Task: estimate the r2SCAN meta-GGA result for the (001) surface of lanthanum copper nitride La3CuN3 (P4/mmm) (terminated by LaN over Cu and, on the other side, terminated by LaN over LaN and Cu).
Answer: mean surface energy 1.01 J/m² and mean tensile surface stress averaged over directions 1.9 N/m

Q: What does HSE06 hybrid DFT give for a S–O defect pair (S_O–O_i) in baddeleyite-type HfO2 (remark: S_O–O_i(0) has rearranged away from the named sites)?
A: The binding energy (positive if they attract) (S_O(0) + O_i(0) → S_O–O_i(0)) is 1.99 eV.

Q: What does r²SCAN with HSE06 band edges give for an Y self-interstitial (Y_i) in Y2O2Te (I4/mmm) (at the allowed chemical potentials that minimize its formation energy) (remark: further charges may be stable)?
A: The formation energy with Fermi level at valence band top (charge +3) is 1.81 eV, the formation energy with Fermi level at valence band top (charge +2) is 2.56 eV and the formation energy with Fermi level at valence band top (charge +1) is 4.01 eV.

Q: What does r2SCAN meta-GGA give for a (103)-oriented Ti2Bi2Sr2OF2 surface (I4/mmm) (terminated by half a layer of TiO over Bi)?
A: The work function is 3.15 eV.

Task: estimate the r2SCAN meta-GGA result for the (101) surface of yttrium nickel silicide YNiSi (Pnma) (terminated by Y over YNiSi).
Answer: outer atoms move out from slab middle (Y) -0.03 Å

Q: What does r²SCAN+rVV10 with HSE06 band edges give for Sb-site Te (Te_Sb) in kermesite (Sb2OS2) (P-1) (Wyckoff position 2i (0.04, 0.67, 0.13), at the chemical potential limit that most favours the defect)?
A: The formation energy with Fermi level at valence band top (charge +1) is -0.35 eV, the formation energy with Fermi level at valence band top (charge 0) is 1.49 eV and the formation energy with Fermi level at valence band top (charge -1) is 3.43 eV.

Task: estimate the r²SCAN+rVV10 with HSE06 band edges result for W-site Mo (Mo_W) in tungsten sulfide WS2 (P-6m2) (2h site at (1/3, 2/3, 0.32), under growth conditions most favorable to the defect) (remark: further charges may be stable).
Answer: formation energy with Fermi level at valence band top (charge 0) -0.01 eV

Task: estimate the r²SCAN+rVV10 result for HfSe2O6 (R3).
Answer: formation energy -1.80 eV/atom

Q: What does r2SCAN meta-GGA give for a dilute As solute in fluorite-type CoSi2 (Fm-3m) (remark: it replaces Si)?
A: The heat of solution at saturation is 0.63 eV and the change of volume is 2.8 Å³ per solute atom.

Q: What does r²SCAN with HSE06 band edges give for H at an interstitial site (H_i) in Rb2SbB3O8 (P2_1/c)?
A: The transition level above valence band (+1/-1) is 3.74 eV and the transition level below conduction band (+1/-1) is 1.93 eV.

Task: estimate the HSE06 hybrid DFT result for the (100) surface of Sr2ZnAsP (Cmc21) (ending in Sr2ZnAsP over Sr2ZnAsP, from the bulk band edges).
Answer: ionization energy 3.74 eV

Q: What does r²SCAN+U give for the (100) surface of CaMoSiO5 (C2/c) (ending in O over O and CaMoSiO)?
A: The surface energy is 1.02 J/m2.